DFT results

MoF6/fluorinated m-HfO2(-111) (18.3 F nm⁻²) (coverage 0.76 per nm², intact) was studied in r2SCAN+rVV10 (remark: the surface is metastable, as it has a lower form; a bond of the surface opens), where its closest bonding distance of adsorbate F to surface Hf equals 2.37 Å and its maximum adsorption-induced Mo–F bond length change equals 0.080 Å.